DFT results

Q: What does r2SCAN+rVV10 give for the (110) surface of Sn2InAs (I-42d)?
A: The γ_surf is 0.65 J m-2.

Q: What does r²SCAN give for Na2CuO2 (Immm)?
A: The total magnetic moment per atom is 0.00 μB per atom.

Q: What does r²SCAN give for the (102) surface of LaCuS2 (P21/c)?
A: The γ_surf is 0.48 J m-2.

Q: What does HSE06 give for WTa31Li32O64 (Cm)?
A: The calculated E_gap is 1.76 eV.

Q: What does r²SCAN give for C14 Co2Mg?
A: The shear modulus is 56 GPa and the Young's modulus of elasticity is 146 GPa.

Q: What does r2SCAN+rVV10 give for RhBi24Sb7S48 (P1)?
A: The volumetric mass density is 6.01 g/cc, the energy above the convex hull of competing phases is 52 meV per atom and the atomisation energy per atom is 3.31 eV atom⁻¹.

Q: What does r²SCAN give for the (10-2) surface of VNb12Bi3O36 (P1)?
A: The γ_surf is 0.81 J m-2.

Q: What does the study of a defect (r2SCAN+rVV10, against HSE06's band edges) give for the Cl_i defect in In2AgAsS2 (I-4m2)?
A: The E_form (mid-gap Fermi level, growth conditions favoring the defect) is 2.09 eV and the interstitial formation energy at mid-gap (elemental reference) is 0.39 eV.

Task: estimate the r²SCAN result for CdHg2Te2Se (Cmc21).
Answer: volume per atom 33.3 Å3/atom

Task: estimate the r²SCAN result for Be32Se31Br (P-43m).
Answer: E_f -0.90 eV atom⁻¹

Task: estimate the r2SCAN, against HSE06's band edges result for the Fe_i defect in SnBi12O20 (I23).
Answer: donor ionization energy ΔED from the conduction band edge 0.81 eV, acceptor ionization energy 2.71 eV and ionization energy of the deepest defect level, measured from the nearer band edge 1.73 eV

Q: What does r²SCAN give for V3Cr3Ge2 (R32) (no spin)?
A: The volume per atom is 12.4 Å3/atom.

Task: estimate the r²SCAN result for Ti24Zn11CaO60 (Imm2).
Answer: volumetric mass density 3.72 g/cc, energy above the convex hull of competing phases 116 meV per atom and atomisation energy per atom 5.98 eV atom⁻¹

Q: What does r²SCAN give for Ga3CuMg3 (Imm2)?
A: The shear modulus is 32 GPa and the Young's modulus of elasticity is 82 GPa.

Task: estimate the r²SCAN result for the O_i defect in Cu4UThSi4 (P4/mmm) (remark: with the framework broken).
Answer: O–host binding energy for a single guest atom 2.11 eV

Task: estimate the r²SCAN result for a dilute N impurity in GaZr4C2 (Cmcm).
Answer: ΔH_sol(N on C site) -3.84 eV, enthalpy of solution of N substituting for C at the solubility limit 0.02 eV and relaxation volume of N on the C site -2.6 Å3